[rev-vdW-DF2] H2(ads) + I(ads) → HI(ads) + H(ads) on N/Ti-terminated TiN(100) (remark: this method missed its lab check; no saddle, and the path may rise further; the top lies below the separated reactants or products): energy barrier of the proposed pathway from the isolated adsorbed reactants = 1.81 eV
[PBEsol on r2SCAN+rVV10 geometries] anatase TiO2 with 1 Ti replaced by Zr in a supercell of 8 formula units, (001) film at -2% biaxial strain, space group P1, the ideal anatase cell's axes a ≤ b (remark: this method missed its lab check): optical dielectric constant ε_opt (E ∥ a) = 6.51, ion-clamped dielectric constant along b = 6.51, ε∞ along c = 5.82
[r²SCAN] N at the Σ5 (001) twist grain boundary in bcc Mo, most favorable segregation site, 1 solute per 0.99 nm²: smallest N-Mo spacing around the N solute = 2.10 Å, Bader charge on the N solute atom = -1.50 e, Voronoi polyhedral volume of the N solute atom = 10.0 Å^3
[LAK on r2SCAN geometries] amorphous InGaZnO_x (In/Ga/Zn molar ratio 1/1/2), O atom (bonded to 2 Ga and 1 Zn at 1.83 to 2.11 Å), undefected host, quenched structure no. 6 (remark: such values missed their lab check; a learned potential made the glass): ¹⁷O quadrupolar coupling constant C_Q = -3.91 MHz
[r2SCAN ΔSCF on r2SCAN+rVV10 geometries] pristine CoSi2(111) terminated by a complete Si–Co–Si triple layer, surface Si atom (bonded to 3 Co and 2 Si, and to Cl and Ta of the adsorbate; level with the adsorbate-free surface's top heavy atom) beside reacted TaCl5 (split into Cl3Ta (on Co and Si), Cl (on Si) and Cl (on Co and Si)), surface concentration Γ = 0.91 nm⁻² (remark: its lab check passed, but had no case like this; other products may be lower): Si 2p3/2 BE (vs. EF, one-point calibration to experiment) = 99.65 eV, ΔEB(Si 2p3/2) relative to the substrate line = 0.26 eV, initial-state contribution to the Si 2p3/2 core-level shift relative to the substrate peak = 0.22 eV, Si 2p3/2 XPS shift due to final-state effects, measured from the substrate's own peak = 0.04 eV
[ωB97M-V//ωB97X-D3(BJ)] the gas-phase dissociation Rh(SiH3)(CO)4 → Rh(CO)4 + SiH3 (remark: not checked against measurements): energy required to break the bond at T = 0 K = 2.75 eV
[HSE06] CuAu-I ordered GaInAs2 [P-4m2, #115], O_i, atomically ordered alloy, minimum-energy site along the migration pathway (remark: a rival form or path lies close; not checked against measurements): P_min (q = 0), lowest principal value of the elastic dipole tensor Pij (P > 0 for expansion) = 2.5 eV, intermediate eigenvalue of the elastic dipole tensor in charge state 0 (positive for lattice expansion) = 2.6 eV, highest principal component of the elastic dipole tensor, P_max (charge state 0, positive for expansion of the host) = 11.7 eV
[r2SCAN+rVV10] clean C54-TiSi2(001), Ti atom (in Cl3Ti; bonded to 3 Cl, and to 2 Si and 2 Ti of the surface) of reacted TiCl4 (split into Cl3Ti (on Si and Ti) and Cl (on Ti)), surface concentration Γ = 0.64 nm⁻² (remark: the thin slab distorts; the surface is metastable, as it has a lower form; other products may be lower): Δz above the uppermost heavy atom of the adsorbate-free surface = 2.0 Å
[HSE06] polar orthorhombic Hf0.5Zr0.5O2 (space group Pca2_1) with 3.12% of the cations replaced by Al and 1.56% of the anions replaced by F, fully relaxed, single Zr16Hf15AlO63F SQS (remark: not checked against measurements): a = 5.264 Å, lattice parameter b = 5.034 Å, cell parameter c = 5.070 Å
[LAK on r2SCAN geometries] amorphous-phase Ga2O3, H atom (neighbours Ga at 1.65 Å (which has 4 O), Ga at 1.73 Å (4 O); nearest O at 2.40 and 2.47 Å) at an O vacancy holding one H (charge +1; as H on metal; the missing O was bonded to 3 Ga; nearest metals Ga at 1.7 Å, Ga at 1.8 Å, Ga at 2.4 Å, Ga at 3.0 Å and Ga at 3.1 Å) (remark: such values missed their lab check, which had only other elements; a learned potential made the glass; includes a lasting rearrangement of the glass): electric quadrupole coupling constant C_Q of the ²H nucleus = 0.073 MHz, electric field gradient asymmetry parameter = 0.55
[ωB97X-D3(BJ)] the reactant complex of the gas-phase reaction Hf(CH3O)3Cp + SiH3OH → Hf(OSiH3)(CH3O)2Cp + CH3OH, singlet; second reactant: a molecular model of a lone silanol, in its smallest model; surface modeled: silica: entropy relative to the separated reactants at 298 K and 1 bar = -207.5 J/(mol K), d(O–Si) of the additional bond between the reactants = 1.92 Å, Mayer bond index of the additional O–Si bond joining the two reactants = 0.54, q_Hirshfeld (first reactant fragment) = 0.09 e
[PBEsol ΔSCF on r2SCAN+rVV10 geometries] Si(100)-(2×1) with the dangling bond of every dimer atom saturated by one H, surface Si atom (bonded to 2 H and 2 Si; 0.1 Å above the adsorbate-free surface's top heavy atom) beside reacted F2 (split into 2 × F (on Si)), surface concentration Γ = 0.85 nm⁻² (remark: other products may be lower): Si 2p3/2 core-electron binding energy (CEBE) from the adsorbate-free substrate's vacuum level on a scale anchored to one measured line = 104.25 eV, ΔEB(Si 2p3/2) relative to the substrate line = 0.26 eV
[LC-ωPBE-D3(BJ)/SMD//B3LYP-D4] the aqueous cleavage of the Ga-P bond of Ga(OH)2(H2O)-PH2 (a cluster model of GaP) by HF, 1 further explicit water, etchant at 1 mol/L, a path on which the metal first binds the new group (remark: this method missed its lab check; the change with temperature is unreliable; the metal has fewer neighbors than in many solids, so may react far more easily than its film; the metal may hold too few waters; ωB97M-V's barriers on metals are below measured ones): log10 of the Eyring rate constant per bond (s⁻¹) at 80 °C and 1 M etchant = 4.6
[PBEsol (partly with r2SCAN force constants) + T-matrix and Boltzmann transport] C [Fd-3m], F on C's site, neutral, 1 unpaired electron (remark: the same calculation in r2SCAN missed its lab check; leaves out scattering by the defect's spin or reorientation; from a small supercell, whose images affect the defect strongly): κL at room temperature with 1 × 10¹⁷ defects/cm³ = 2300 W/m·K, κ_lat(300 K) at a defect concentration of 1×10¹⁸ cm⁻³ = 2170 W/m·K, phononic thermal conductivity at room temperature with 1 × 10¹⁹ defects per cubic centimetre = 1520 W/m·K, lattice contribution to the thermal conductivity at room temperature with 1 × 10²⁰ defects per cm³ = 623 W/m·K, lattice thermal conductivity at room temperature for a defect concentration of 1 × 10²¹ cm⁻³ = 218 W/m·K
[rev-vdW-DF2] C2H2 adsorbed on Ir(111) with an B precoverage of 23.3 nm⁻², in-plane cell area 1.03 nm² (remark: this method missed its lab check on clean surfaces; the surface itself rearranges; the layer rearranges into a higher form than its reference, and a lower one may exist; the search may have missed a lower arrangement of the layer): adsorption energy (negative values indicate binding) = -4.13 eV, adsorption energy penalty vs. the clean surface (positive = weaker binding) = -1.07 eV
[LAK on r2SCAN geometries] amorphous InGaZnO_x (In/Ga/Zn molar ratio 5/1/3), In atom (bonded to 6 O; 2.74 Å from the defect) at interstitial H (charge -1; as a hydroxyl; nearest metals Zn at 2.3 Å, Zn at 2.6 Å, Zn at 2.6 Å, In at 2.7 Å and Ga at 3.0 Å) (remark: such values missed their lab check, which had only other elements; a learned potential made the glass; it may ionize in a larger cell; metals trap two of the electrons, and in HSE06 such forms are almost never as stable as charge +1): ¹¹⁵In C_Q = -50 MHz
[LAK on r2SCAN geometries] amorphous InGaZnO4 (cooled at 270 K/ps), Ga atom (bonded to 5 O; 3.63 Å from the defect) at an O vacancy holding one H (charge +1; as H on metal; the missing O was bonded to 1 In and 3 Zn; nearest metals Zn at 1.9 Å, Zn at 1.9 Å, Zn at 2.3 Å, In at 2.4 Å and Ga at 3.6 Å) (remark: such values missed their lab check; a learned potential made the glass): ⁷¹Ga quadrupolar coupling constant C_Q = -19.8 MHz
[r2SCAN+rVV10//rev-vdW-DF2] SiClF3(ads) → SiF3(ads) + Cl(ads) on Si-terminated RhSi(011) (MnP type, axes b < a < c) (remark: the same calculation in rev-vdW-DF2 missed its lab check): intrinsic activation energy of the surface step, from the adsorbed reactant = 0.71 eV, apparent activation energy relative to the gas-phase reactant = 0.34 eV
[GGA-PBEsol] Os8Y3B6 [Fmmm, #69], r2SCAN-optimized geometry with lattice parameters a < b < c: Sharvin conductance per unit area through the (001) plane = 0.477 ×10¹⁵ S/m², Sharvin conductance per unit area through the (100) plane = 0.492 ×10¹⁵ S/m², Sharvin conductance per unit area through the (010) plane = 0.442 ×10¹⁵ S/m², Sharvin conductance per unit area through the (110) plane = 0.484 ×10¹⁵ S/m², Sharvin conductance per unit area through the (101) plane = 0.493 ×10¹⁵ S/m², Sharvin conductance per unit area through the (011) plane = 0.469 ×10¹⁵ S/m²
[HSE06 on r2SCAN geometries] zinc telluride (ZnTe) [F-43m, #216], Te vacancy at the coherent (111) twin boundary, rotational twin, charge state 0 (remark: not checked against measurements): segregation energy at the site closest to the fault plane (negative = bound) = -0.003 eV, minimum segregation energy among sites near the fault, negative if attractive = 0.001 eV
[RPBE ΔSCF on r2SCAN+rVV10 geometries] O-precovered Ru(0001) (0.25 ML, hcp sites, 2×2), Si atom (in SiH; bonded to H, and to O and 2 Ru of the surface) of reacted SiH3 (split into SiH2 (on O and Ru) and H (on Ru)), surface concentration Γ = 0.99 nm⁻² (remark: its lab check passed, but had no case like this; other products may be lower): Si 2p3/2 BE (vs. EF, one-point calibration to experiment) = 99.76 eV
[PBE0-D3(BJ)//ωB97X-D3(BJ)] gas-phase dissociative electron attachment e⁻ + SiCl3(OPh) → SiCl3⁻ + OPh (remark: not checked against measurements): thermochemical onset at 0 K = 1.15 eV
[GGA-PBEsol] H-doped perovskite SrTiO3 (2 interstitial H, 1 Sr-site vacancy in 4 formula units), lowest-energy config. found, stress = 0, SG Cm, pseudocubic a ≤ b ≤ c (remark: the same calculation in PBEsol on the r2SCAN+rVV10 structure missed its lab check): optical dielectric constant ε_opt (E ∥ a) = 5.45, ion-clamped dielectric constant along b = 5.84, ε∞ along c = 5.00
[r2SCAN+rVV10] wurtzite GaN with Sc on 41.7% of the cation sites, (0001) film at +2% biaxial strain, one quasi-random Ga28Sc20N48 cell, uniform polarization reversal through the layered hexagonal structure: half the switched polarization along c = 98.0 μC/cm2, mean anion–cation relative displacement = 0.977 Å, average dynamical charge per anion along the switching path = -3.15 e